First-principles data

r2SCAN meta-GGA run on TiCuCoAl [F-43m], constrained to the TiIrCoAl lattice finished: mean distance to the nearest neighbour = 2.595 Å, mean distance from the Cu site to its 8 nearest neighbours = 2.595 Å
r2SCAN meta-GGA run on Ca4MgTe5 [Immm], +2% biaxial strain parallel to (001), zero out-of-plane strain finished: mean distance to the nearest neighbour = 3.148 Å, shortest distance from Mg to its first shell of neighbours = 3.062 Å, longest distance from Mg to its first shell of neighbours = 3.228 Å
r2SCAN+D3(BJ) run on ScI3 [R-3], +3% biaxial strain parallel to (0001), zero out-of-plane strain finished: mean distance to the nearest neighbour = 2.902 Å, shortest distance from I to its first shell of neighbours = 2.902 Å, longest distance from I to its first shell of neighbours = 2.903 Å
r2SCAN meta-GGA run on HgZnSSe [P3m1], +3% biaxial strain parallel to (0001), zero out-of-plane strain finished: mean distance to the nearest neighbour = 2.501 Å, shortest distance from Hg to its first shell of neighbours = 2.564 Å, longest distance from Hg to its first shell of neighbours = 2.661 Å
r2SCAN meta-GGA run on VRu2 [Immm], constrained to the VNi2 lattice finished: mean distance to the nearest neighbour = 2.488 Å, mean distance from the Ru site to its 12 nearest neighbours = 2.505 Å
r2SCAN meta-GGA run on Sr2SeTe [R-3m], constrained to the Ca2SeTe lattice finished: mean distance to the nearest neighbour = 3.046 Å, mean distance from the Sr site to its 6 nearest neighbours = 3.080 Å
r2SCAN meta-GGA run on SrO [P6_3mc], constrained to the BaO lattice (remark: doubtful: two programs disagree under PBEsol) finished: mean distance to the nearest neighbour = 2.475 Å
r2SCAN meta-GGA run on FeAlGe [P4/nmm], sheared by +4.5% between the [110] and [001] axes finished: mean distance to the nearest neighbour = 2.430 Å, shortest distance from Fe to its first shell of neighbours = 2.415 Å, longest distance from Fe to its first shell of neighbours = 2.805 Å
r2SCAN meta-GGA run on Au3In [Pm-3m], on the lattice of Pd3In finished: mean distance to the nearest neighbour = 2.832 Å, mean distance from the Au site to its 12 nearest neighbours = 2.832 Å
HSE06 hybrid DFT run on K5H4F [R-3m], sheared by +2.4% between the [0001] and [11-20] axes finished: mean distance to the nearest neighbour = 2.765 Å, shortest distance from K to its first shell of neighbours = 2.713 Å, longest distance from K to its first shell of neighbours = 2.848 Å
r2SCAN meta-GGA run on Cu2GaSi [P4/mmm], constrained to the Ni2GaSi lattice finished: mean distance to the nearest neighbour = 2.440 Å, mean distance from the Cu site to its 13 nearest neighbours = 2.587 Å
r2SCAN meta-GGA run on Al3P2As [I-4m2], +1.5% biaxial strain parallel to (001), zero out-of-plane strain finished: mean distance to the nearest neighbour = 2.414 Å, shortest distance from Al to its first shell of neighbours = 2.404 Å, longest distance from Al to its first shell of neighbours = 2.460 Å
r2SCAN meta-GGA run on Li2PtO3 [C2/m], ε = +2.25% along [100], all other strain components zero finished: mean distance to the nearest neighbour = 2.063 Å, shortest distance from Pt to its first shell of neighbours = 2.033 Å, longest distance from Pt to its first shell of neighbours = 2.040 Å
r2SCAN meta-GGA run on KAg2 [Imma], on the lattice of KIn2 finished: mean distance to the nearest neighbour = 3.111 Å, mean distance from the Ag site to its 4 nearest neighbours = 2.998 Å
HSE06+D3 run on As2Se3 [R-3m], +3.6% biaxial strain parallel to (0001), zero out-of-plane strain finished: mean distance to the nearest neighbour = 2.673 Å, shortest distance from Se to its first shell of neighbours = 2.638 Å, longest distance from Se to its first shell of neighbours = 2.816 Å
r2SCAN meta-GGA run on KLi2SbS4 [I-42m], sheared by +1.5% between the [110] and [001] axes finished: mean distance to the nearest neighbour = 2.491 Å, shortest distance from Sb to its first shell of neighbours = 2.341 Å, longest distance from Sb to its first shell of neighbours = 2.345 Å